Computed values

formula  system  method  remark  result
c-In2O3  Ru substitutional on In, ground-state structure at each charge state q  HSE06 hybrid DFT  the supercell may bias an open shell's anisotropy; not checked against measurements  ΔEf (q = 0) at a hydrostatic volume change ΔV/V0 = -1.5% -91 meV; ΔEf (q = 0) at a hydrostatic volume change ΔV/V0 = +1.5% 88 meV; ΔEf at -2% biaxial strain in the (001) plane, lowest-energy defect orientation, q = 0 -145 meV; ΔEf at +2% biaxial strain in the (001) plane, lowest-energy defect orientation, q = 0 110 meV; strain-induced shift in formation energy for the lowest-energy defect orientation, uniaxial stress along [110], -1% strain, q = 0 -25 meV; strain-induced shift in formation energy for the lowest-energy defect orientation, uniaxial stress along [110], +1% strain, q = 0 16 meV
substitutional nitrogen impurity (N_O) in amorphous InGaZnO4  O site originally coordinated by three In (2.06, 2.21, 2.24 Å) and one Zn (2.16 Å)  r2SCAN meta-GGA  a learned potential made the glass; not checked against measurements, and a related check on crystals missed; one site in one model; includes a lasting rearrangement of the glass  O-vacancy filling reaction energy vs. ½N2 (q_empty = 0, q_filled = -1, EF at CBM, favorable below zero) 0.58 eV; O-vacancy filling reaction energy vs. ½N2 (q_empty = +2, q_filled = -1, EF at CBM, favorable below zero) 0.13 eV
Hdmpd adsorbed on Ru(10-11)  Hdmpd: 2,4-dimethyl-1,3-pentadiene  detailed balance with unit sticking on r²SCAN+rVV10//rev-vdW-DF2  the same calculation in rev-vdW-DF2 missed its lab check on binding energies  log10(kd/s⁻¹) for desorption at 200 °C -15.0; log10(kd/s⁻¹) for desorption at 300 °C -9.0; log10(kd/s⁻¹) for desorption at 400 °C -4.8
Σ3 (111)[1-10] symmetric tilt grain boundary in rock-salt TiN  -  r²SCAN + Landauer transport  this method missed its lab check on pure metals' clean boundaries  RA product 0.534 fΩ m²; mean probability of electron backscattering at the interface 41.3 %; Landauer–Büttiker conductance per unit area 0.7745 ×10¹⁵ S/m²